| compound | system | functional | remark | d(O–Si) at the transition state for the bond being cleaved [Å] | ν_imag of the transition state (magnitude, slab frozen) [cm^-1] | net charge on the adsorbate at the saddle point (Bader partitioning) [e] | E_ZPE(TS) − E_ZPE(IS) [eV] |
|---|---|---|---|---|---|---|---|
| the reaction OSiO* → SiO* + O* on Si-terminated CoSi2(111) | - | rev-vdW-DF2 | - | 2.62 | 79 | -1.81 | -0.05 |
| dissociation step *SiH2OH → *SiH2 + *OH on the (10-15) facet of Ru | - | rev-vdW-DF2 | the barrier may be far too high, as the path may not begin at the reactant's lowest pose | 2.41 | 209 | -0.08 | 0.00 |
| the reaction SiO* → O* + Si* on Mo(111) | - | rev-vdW-DF2 | - | 2.46 | 143 | -1.22 | -0.03 |
| the reaction SiI2OC(CH3)(CHC(CH3)(O))* → acac* + SiI2* on Ru/Si-terminated CsCl-type RuSi(110) | acac: acetylacetonate | rev-vdW-DF2 | - | 3.04 | 16 | -1.32 | -0.03 |